* amorphous SiO₂ with a free OH density of 1.4 nm⁻², etch step (*O)2SiF2 + HCl(g) → (*O)SiClF2 + *OH (HCl breaking the Si-O back bond; once the site has reacted with 1 HF), Si center, neighbors before reaction F (1.58 Å), F (1.58 Å), O (1.59 Å) and O (1.60 Å), scission of the 1.60 Å bond, 1.45 nm² cell: RPBE//r²SCAN+rVV10 (remark: r2SCAN+rVV10 missed its lab check on barriers; one patch of a glass that a learned potential made; one site of one small amorphous model; the surface is metastable, as it has a lower form) activation barrier (from the adsorbed state) 1.26 eV, transition-state energy (relative to the separated reactants) 1.39 eV, reverse barrier 0.85 eV, overall barrier (largest rise from any state to a later one) 1.39 eV